Computed values

At the r2SCAN on HSE06 geometries level, a complex of Ta replacing Hf and Al replacing Hf in HfZrO<sub>4</sub> (hafnium zirconate) [Pc, no. 7] (polar orthorhombic phase, Hf and Zr in alternate (001) planes, charge -1, spin 1/2, about C1 symmetry, nucleus: O with 1 Al at 2.05 Å, 2 Zr at 2.15 to 2.31 Å and 1 Ta at 2.26 Å, 2.26 Å from the atom with the most spin) shows an oxygen-17 quadrupole coupling constant (QCC) of -1.20 MHz and an atomic spin population (Voronoi partitioning) of 0.037 electrons.
At the PBEsol ΔSCF on r2SCAN+rVV10 geometries level, a surface Mo atom (bonded to 10 Mo, and to C of the adsorbate; level with the adsorbate-free surface's top heavy atom) beside intact adsorbed Hf(NEt2)4 on bare Mo(110) (coverage 0.65 per nm²) (remark: its lab check passed, but had no case like this) shows a Mo 3d5/2 binding energy (referenced to the Fermi level, calibrated to one measured line) of 227.65 eV and a ΔE<sub>B</sub>(Mo 3d5/2) relative to the substrate line of -0.25 eV.
According to HSE06, an O vacancy with added 2 H near the interface of amorphous HfO2 on amorphous SiO2 (0.8 Å into the amorphous SiO2 from interface 1) (remark: one site in one model; a nearby site is lower; a lower state of another sort isn't counted; not checked against measurements) has an energy required to remove 2 H as free atoms, with the charge staying at +2 of 6.12 eV.
According to r2SCAN ΔSCF, a Zn atom (with a share of the trapped electrons; neighbours O at 1.98, 2.01 and 2.03 Å; nearest metal In at 2.61 Å; 2.52 Å from the defect) at interstitial H (charge -1; as a hydroxyl; nearest metals Zn at 2.3 Å, In at 2.5 Å, Zn at 2.5 Å, Zn at 2.7 Å and In at 3.0 Å) in amorphous In-Zn oxide (In:Zn = 1:1) (remark: not checked against measurements; a learned potential made the glass; it may ionize in a larger cell; metals trap two of the electrons, and in HSE06 such forms are almost never as stable as charge +1; includes a lasting rearrangement of the glass; without the cell's charged background, about 0.2 eV higher per unit of positive charge) has a Zn 2p core-level binding energy shift relative to the Zn average in the defect-free film of -0.20 eV.
According to harmonic transition-state theory on r2SCAN+rVV10//rev-vdW-DF2, the loss of one H atom from adsorbed Hf(NH<sub>3</sub>)Cl<sub>3</sub> to the Hf/N-terminated HfN(100) surface, leaving Hf(NH<sub>2</sub>)Cl<sub>3</sub>* and H* (remark: the same calculation in rev-vdW-DF2 missed its lab check on barriers; the barrier may be too low, as DFT didn't follow the whole path) has a log10(k<sub>1</sub>/s⁻¹), forward step, T = 200 °C of 11.1, a log10(k<sub>1</sub>/s⁻¹), forward step, T = 300 °C of 11.3, a log10(k<sub>1</sub>/s⁻¹), forward step, T = 400 °C of 11.4 and a log10 of the reverse rate constant in s⁻¹ at 300 °C, per site at unit coverages of -5.9.
According to HSE06 on r2SCAN geometries, an O atom (bonded to 3 Ga; 2.60 Å from the defect) at interstitial H (charge +1; as a hydroxyl; nearest metals Ga at 2.3 Å, Ga at 2.3 Å, Ga at 2.5 Å, Ga at 3.3 Å and Ga at 3.3 Å) in amorphous gallium-zinc oxide (5:1 Ga:Zn) (remark: such values missed their lab check; a learned potential made the glass) has a ¹⁷O quadrupolar coupling constant C_Q of 6.09 MHz.
At the PBEsol on HSE06 geometries level, a complex of Li replacing Ga and Fe replacing Ga in wurtzite gallium mononitride [P6<sub>3</sub>mc, no. 186] (charge -2, spin 5/2, about Cs symmetry, nucleus: Fe with 4 N at 1.88 to 2.02 Å, part of the defect and with the most spin) (remark: transition-metal guests' couplings missed their lab check; the orbital term is left out, and may be large) shows an isotropic hyperfine constant a of iron-57 of -9.88 MHz and an iron-57 axial hyperfine constant (A∥ − A<sub>iso</sub>)/2 of -0.28 MHz.
At the r²SCAN level, a complex of a missing Ga atom and Hf replacing Ga in beta-gallium sesquioxide [C2/m, no. 12] (4-fold O-coordinated Ga site (mean distance 1.84 Å) and 4-fold O-coordinated Ga site (mean distance 1.84 Å), total magnetic moment 1 μB for q = -1 and 0 μB for q = -2, metastable configuration for q = -2) (remark: it has rearranged away from the named sites; one charge is never the lowest (negative U); such barriers missed their lab check, and real ones can be far lower) shows a ΔE<sub>b</sub> for electron capture, q = -1 (classical, from potential energy curves along the configuration coordinate) of 0.05 eV and an electron capture barrier from Marcus theory (initial charge state -1) of 0.15 eV.
According to r2SCAN+rVV10, a surface O atom (bonded to 4 La; 0.9 Å below the adsorbate-free surface's top heavy atom) beside reacted HCl (split into Cl (on La) and H (on O)) on adsorbate-free hexagonal La<sub>2</sub>O<sub>3</sub>(0001) (adsorbed at a surface density of 0.83 × 10¹⁴ per cm²) (remark: other products may be lower) has a minimum bond distance r<sub>min</sub>(O–La) of 2.32 angstrom and a longest O–La bond of 2.59 angstrom.
At the HSE06 ΔSCF on r2SCAN+rVV10 geometries level, a surface Zr atom (bonded to 6 O, and to N of the adsorbate; 0.8 Å below the adsorbate-free surface's top heavy atom; one of 2 alike) beside intact adsorbed Zr(NMe2)4 on bare m-ZrO<sub>2</sub>(-111) surface (adsorbed at a surface density of 0.75 × 10¹⁴ per cm²) (remark: its lab check passed, but had no case like this; at best metastable, as a reacted form is lower; less sure for a transition metal in a compound) shows a ΔE<sub>B</sub>(Zr 3d5/2) relative to the substrate line of -0.27 eV.
According to harmonic transition-state theory on optB88-vdW//rev-vdW-DF2, the reaction Rh(acac)(cod)* → Rh(CH3C(O)CHC(CH2)O)(cod)* + H* on Rh(211) precovered with 7.9 NH per nm² (1.78 nm² cell, acac: acetylacetonate, cod: 1,5-cyclooctadiene) (remark: the same calculation in rev-vdW-DF2 missed its lab check on clean surfaces' barriers; any barrier to entering the layer is left out; may be too fast, as any rise to the separated fragments isn't counted) has a decadic logarithm of the reactive sticking coefficient at 300 °C in the absence of blocking by the layer of -2.1.
According to LC-ωPBE-D3(BJ)/SMD//B3LYP-D4, Si–N bond cleavage in the silicon oxynitride cluster model Si(OSiH<sub>3</sub>)<sub>3</sub>-NHSiH<sub>3</sub> by H<sub>3</sub>PO<sub>4</sub> together with H<sub>3</sub>O⁺ in aqueous solution (associative reaction path, 1 M etchant as a preformed complex, 3 added explicit waters) (remark: this method missed its lab check; ωB97M-V's Si-N barriers are far below those from measured etch rates) has an effective activation Gibbs energy at 25 °C (maximum rise above the lowest preceding minimum, reactants included) of 34.8 kJ/mol and a log10(k<sub>Eyring</sub>/s⁻¹) per bond at 25 °C with 1 mol/L pre-associated etchant of 6.7.
At the HSE06 on r2SCAN geometries level, GaSb (F-43m) with Sn on 6.25% of the Ga sites (1.1×10²¹ cm⁻³) (periodic array of neutral dopants, at the undoped r2SCAN+rVV10 lattice, no spin-orbit coupling) (remark: not checked against measurements) shows a doping-induced valence band edge shift (aligned at the host cores) of -0.053 eV, a Bloch character retained by the valence band edge of 99 %, a percentage contribution of tin to the valence band maximum (VBM) of 1.6 %, an E<sub>C</sub>(doped) − E<sub>C</sub>(undoped) with the host cores aligned of -0.101 eV, a retained spectral weight at the conduction band minimum (CBM) of 94 % and a Sn-projected weight of the conduction-band edge of 5.5 %.
At the PBE0-D3(BJ)//ωB97X-D3(BJ) level, the gas-phase dissociative electron attachment e⁻ + Sb(SiMe3)Cl2 → SbCl2⁻ + SiMe3 (remark: not checked against measurements; a ground state's spin is unsure) shows a thermodynamic threshold (T = 0 K) of 0.74 eV.
According to HSE06 on r2SCAN+rVV10 geometries, tetragonal (P42/nmc) Hf0.5Zr0.5O2 with Sr on 3.12% of the cation sites and compensating vacancies on 1.56% of the O sites (clamped to the polar phase's (111) plane at -2% biaxial strain, in its own lowest orientation, one quasi-random Zr16Hf15SrO63 cell) (remark: not checked against measurements; the tetragonal cell is distorted, and is tetragonal only on average) has a calculated E<sub>g</sub> (counting any defect levels) of 5.5 eV.
At the r²SCAN level, a Ga atom (bonded to 4 O; 3.39 Å from the defect) at interstitial H (charge -1; as a hydroxyl; nearest metals Ga at 2.6 Å, Ga at 2.6 Å, Ga at 2.8 Å, Ga at 3.4 Å and Zn at 3.4 Å) in amorphous In-Ga-Zn oxide (In:Ga:Zn = 2:3:1) (remark: such values missed their lab check; a learned potential made the glass; it may ionize in a larger cell; metals trap two of the electrons, and in HSE06 such forms are almost never as stable as charge +1) shows a ⁷¹Ga QCC (C_Q) of 25.9 MHz and an asymmetry parameter of the nuclear quadrupole interaction of 0.44.
According to PW6B95-D3(BJ)//ωB97X-D3(BJ), the reactant complex of the gas-phase protolysis Pt(MeCp)(CH3)Cl2 + HCl → Pt(MeCp)Cl3 + CH4 (singlet state) (remark: not checked against measurements) has a 298 K enthalpy referenced to the isolated reactants of -33.2 kJ/mol.
At the PBEsol ΔSCF on HSE06 geometries level, a Si atom (bonded to 4 N at 1.72 Å; 2.3 Å from the defect's centre; 1.0 Å into the amorphous Si3N4 from the interface) at interstitial H (charge 0; spin moment 1 μB; 0.3 Å into the Si from the interface) in a stack of Si3N4 on Si(001) (remark: atoms' shifts narrowly missed their lab check; one small model of the interface; the H stays a proton, with its electrons on the stack's own atoms; the frozen core made Si's shifts 12% too large in test molecules; includes this model's interface dipole) shows an initial-state Si 2p CLS vs. the mean line of the defect-free Si interior of 0.63 eV and a Si 2p XPS shift, screening part (ref. average peak position inside defect-free silicon) of 1.19 eV.
According to r²SCAN, Pt at the Ru/TiN coincidence phase boundary, (0001) plane of Ru against the Ti-terminated (111) plane of TiN (substituting at the most open Ru lattice site, areal density one solute per 1.01 nm², 16:13 cell matching, rotation angle 13.9°, TiN in-plane strains of 0.3% and 0.3%) (remark: not checked against measurements; an idealized interface, with no sites tried inside the TiN) has a solute segregation energy, referenced to a substitutional site in bulk Ru (negative values favour segregation) of -0.58 eV.
At the r2SCAN+rVV10 level, CO on Si(111) terminated by one F atom per surface Si atom (molecular adsorbate, areal density 0.87 nm⁻²) (remark: an idealized termination) shows an E<sub>def</sub>(surface) of 0.00 eV, a deformation energy of the adsorbate of 0.00 eV, an interaction energy of the deformed adsorbate and surface of -0.09 eV, a nonlocal correlation contribution to the adsorption energy (dispersion) of -0.06 eV, a ZPE change on adsorption of 0.01 eV and a maximum harmonic frequency of the adsorbate of 2192 cm^-1.
At the RPBE-D3//r2SCAN+rVV10 level, adsorbed Si<sub>2</sub>H<sub>6</sub> on hydroxylated bixbyite-type In<sub>2</sub>O<sub>3</sub>(111), 3.4 bridging OH/nm² (molecular adsorbate, areal density 0.56 nm⁻²) (remark: not checked against measurements; at best metastable, as a reacted form is lower in r2SCAN+rVV10; a bond of the surface opens) shows an adsorption energy, defined as E(adsorbate/surface) − E(surface) − E(free adsorbate) of -0.33 eV.
At the r2SCAN+rVV10//rev-vdW-DF2 level, Si<sub>3</sub>H<sub>8</sub> on iPr-dad-precovered Co/Si-terminated CoSi(100) (0.6 iPr-dad/nm²) (1.56 nm² cell, iPr-dad: 1,4-diisopropyl-1,4-diazabutadiene) (remark: the same calculation in rev-vdW-DF2 missed its lab check on clean surfaces; an adsorbate has partly split; an adsorbed state may be short-lived; it may split as it lands; the slab's lower magnetic state isn't used) shows an energy of adsorption (negative = exothermic) of -4.05 eV.
According to r²SCAN, a complex of substitutional P and substitutional As in germanium-I (at the measured lattice, charge 0, C3v symmetry, atom: the defect's P, with 3 Ge as neighbours) has an Einstein frequency along the stiffest axis (all other atoms fixed) of 350 cm^-1, a single-atom vibrational frequency along the axis of intermediate stiffness with all other atoms frozen of 350 cm^-1 and a ν̃_E (softest axis, all other atoms fixed) of 119 cm^-1.
At the optB88-vdW//rev-vdW-DF2 level, the splitting of surface-bound Al(CH<sub>3</sub>)<sub>3</sub>Cl into adsorbed Al(CH<sub>3</sub>)<sub>3</sub> and one chlorine adatom on the aluminum-terminated (110) face of Al<sub>3</sub>Ta precovered with 8.6 carbon atoms per square nanometer (A = 1.4 nm²) (remark: the same calculation in rev-vdW-DF2 missed its lab check on clean surfaces' barriers; the layer has a lower arrangement that the search missed; the surface itself rearranges; counts from the reactant's rearranged layer; may include a further rebuilding of the surface; the clean surface's value is doubtful) shows a ΔE<sub>a</sub>,app (covered − clean), with gas-phase reference states of -0.82 eV.